Calculated properties

[DFT (PBE)] Hf2ZrCN2 (space group Imm2, No. 44): electronic DOS in a window of about ±0.2 eV centered on the Fermi energy = 0.268 states/eV per atom, ħω_p (directional average) = 6.898 eV, orientationally averaged ρλ figure of merit = 9.532 10⁻¹⁶ Ω m²
[DFT (PBE)] TaWC2 (space group R-3m, No. 166), -3% biaxial strain in the (10-10) plane: εzz (z normal to the (10-10) plane) = 2.558 %
[DFT (PBE)] hcp Ru: lowest Γ-point phonon frequency excluding acoustic modes (imaginary reported as negative) = 191.4 cm^-1
[DFT (PBE)] FeNi5O6 (space group C2/m), -1% biaxial strain in the (001) plane (remark: not the ground state): volume = 9.5 Å³/atom
[PET-OMAD-S (machine-learned potential)] Si2CGe (space group P3m1), -2% biaxial strain in the (10-10) plane: volume = 14.7 Å³/atom
[DFT (LDA)] ordered Ge0.1Si0.9 (space group I-4, No. 82): hole effective mass mh* harmonically averaged over directions = 0.215 mₑ
[SevenNet-l3i5 (machine-learned potential)] Na3Ta2NbO9 (space group P-3m1, No. 164): lowest Γ-point phonon frequency excluding acoustic modes (imaginary reported as negative) = -107.5 cm^-1
[revTPSS] MoCoNiSi6 (space group I4mm, No. 107), at 6 GPa: calculated energy band gap = 0.00 eV